DFT results

- an O vacancy with added Se near the interface of amorphous SiO2 on amorphous InGaZnO4, 0.8 Å into the amorphous InGaZnO4 from interface 1: TASK (remark: one site in one model; a metastable level in HSE06; the glass itself may hold the carrier; the same calculation in HSE06 missed its lab check) (+1/0) charge transition level above the VBM of amorphous InGaZnO4 0.67 eV
- vacant O site with 2 N occupying 2 adjacent O sites, near the amorphous Al2O3/amorphous InGaZnO4 interface, 6.4 Å into the amorphous InGaZnO4 from interface 1: DFT-r2SCAN (remark: one site in one model; the glass itself may hold the carrier; includes a wider rearrangement of the stack; an unsure charge correction; the same calculation in HSE06 missed its lab check) (+5/+4) charge transition level above the VBM of amorphous InGaZnO4 0.48 eV
- Zn_Hf defect near the interface between amorphous HfO2 and the amorphous InGaZnO4 beneath it, 2.6 Å into the amorphous HfO2 from interface 2, at a site bonded to 6 O: TASK (remark: one site in one model; a metastable level in HSE06; the glass itself may hold the carrier; the same calculation in HSE06 missed its lab check) (-1/-2) charge transition level above the VBM of amorphous InGaZnO4 0.71 eV